DFT results

At the DFT (LDA) level, a 2D sheet of monoclinic TaTi2Sn2Se10 (space group C2/m) (2-layer) shows an electron work function of 5.8 eV.

At the DFT-r2SCAN level, monoclinic Mg3CdZnS3Se2 (space group Cm) shows a cell volume per atom of 24 Å³/atom.